Computed values

Within SG4, CsClF (I4/mmm) is found to have a bulk modulus of 17 GPa. Within r2SCAN, ordered Ge₀.₅Si₀.₅O₂ (Cmmm) (under an applied pressure of 16 GPa) is found to have a longest distance from Ge to its first shell of neighbours of 1.869 Å and a change in volume of -4.958 %. Within PBEsol, BiCuBaSe₃ (P2₁/m) is found to have an energy of formation of -0.90 eV/atom. Sr2Hg4AlInSi2 (C2) was studied in HSE06, where its volume equals 24.1 Å³/atom. ScPbSnI₇ (Cm) was studied in rev-vdW-DF2 (remark: doubtful), where its hole mass (harmonic mean over directions) equals 2.105 m_e. AuRbC₂ (P4/mmm) was studied in TPSS, where its theoretical smallest direct gap equals 2.279 eV. Within PBEsol, Al₂GaIn₅O₁₂ (P1) (biaxially strained by +3% in the (100) plane) is found to have a volume of 11.8 Å³/atom. InGa2AlAs4 (Pmm2) (+0.8% biaxial strain in the (001) plane) was studied in r²SCAN+D3(BJ), where its volume equals 24.0 Å³/atom.